Simulation summary

atomic H on the Mo(110) surface, the most weakly bound atom of an adsorbed layer of 10.7 H atoms/nm² (6 per cell), with the others left on the surface, most stable site by rev-vdW-DF2 => H z-coordinate relative to the top atoms of the clean slab (positive towards vacuum) 1.15 angstrom, minimum H–Mo interatomic distance 1.92 angstrom, d(H–H) to the nearest other atom of the adlayer 2.73 angstrom, q_Bader(H) -0.42 e